Computed values

With MACE-MPA-0 (machine-learned potential), we obtain for a substitutional sulfur impurity at the oxygen site (S_{O}) (4-fold site) in HfO8TiZr2 in Fmm2, no. 42 (1 in 16) a substitution energy of 3.97 eV.